First-principles data

According to optB88-vdW//rev-vdW-DF2, the dissociation of adsorbed CH<sub>3</sub>C(CH)CH<sub>2</sub> into adsorbed CH<sub>3</sub>C(CH)CH and H on Mo(110) (remark: the same calculation in rev-vdW-DF2 missed its lab check) has an activation energy from the adsorbed reactant of 0.43 eV. At the optB88-vdW//rev-vdW-DF2 level, the reaction RuO(cymene)* → Ru(cymene)* + O* on Ru(10-15) (cymene: p-cymene) (remark: the same calculation in rev-vdW-DF2 missed its lab check; a bond is so stretched that an adsorbate may be little more than its pieces; the barrier may be far too high, as the path may not begin at the reactant's lowest pose) shows an activation energy from the adsorbed reactant of 0.43 eV.